DFT results

| compound | system | functional | remark | ¹⁴N nuclear quadrupole coupling constant [MHz] |
|---|---|---|---|---|
| AlN | Zn_Al-Ca_Al pair, charge -1, spin 1/2, about Cs symmetry, nucleus: N with 4 Al at 1.86 to 1.91 Å, 2.79 Å from the atom with the most spin, mean of 2 alike | r2SCAN on HSE06 geometries | the sign means little, as η is near 1 | -0.22 |